Simulation summary

Al1 Na1 S5 Zn3 [Cmc2_1, #36]
functional: HSE
theoretical band gap: 3.18 eV

Cl1 O2 Sb1 Zn1 [Cmcm, #63]
functional: G₀W₀@r²SCAN
theoretical band gap by G0W0: 4.54 eV

HfO2: monoclinic HfO2 with 1 F and 2 H added, in charge state +1, structure b6d353
functional: our DFT code (PBEsol)
energy from the start: -0.47 eV

Cu6 Ga1 Ir1 [Fm-3m, #225]
functional: r²SCAN
volume: 12.2 Å³ per atom

In1 La3 [Fm-3m, #225], (110) surface plane
functional: GGA-PBE
work function: 3.09 eV

Al1 K1 Se2 [I-42d, #122]
functional: a fit to the RPA's screening (on r²SCAN's bands)
inverse range of the screening: 1.15 Å⁻¹

Al1 Ca2 Ru2 [Cmce, #64], (010) surface plane
functional: RPBE
barrier to splitting gaseous N2 in RPBE: 0.31 eV
barrier to splitting adsorbed N2 in RPBE: 0.67 eV
transition-state energy for splitting N2 in RPBE: 0.31 eV
adsorption energy of whole N2 in RPBE: -0.36 eV
energy of N2's fragments side by side in RPBE: -0.61 eV

magnesium metasilicate [C222_1, #20]
functional: r²SCAN
density: 2.58 g/cm³
energy above competing phases: 109 meV/atom
cohesive energy: 5.94 eV/atom
experiment: MgSiO3 (enstatite, Pbca): density 3.19 g/cm³ (initial density before shock)

HF with O=C(O)C(F)(F)C(F)(F)F, 120 °C, 15000 Pa
functional: B3LYP-D3(BJ)
remark: the pressure is the additive's, beside 1,000 Pa of HF
helper's saddle energy on nitride: -0.48 eV

GaP:Zn ([Zn] = 1×10¹⁷ cm⁻³, ε = +0.165%)
functional: effective-mass theory with HSE06 parameters and dopant level
remark: the next with an even envelope
splitting to the next level: 8.97 meV

GaN: the GaN(10−10) surface with 1 Mg and 1 O added, structure 788b47
functional: r²SCAN
energy from the start: -0.23 eV

CdTe (dopant: Ag, doping density: 10^19.5/cm³, growth: 900 °C at anion share 1)
functional: VASP (PBEsol with hybrid band edges)
log10 of the holes per cm³: 17.80
log10 of the compensating charge per cm³: 19.05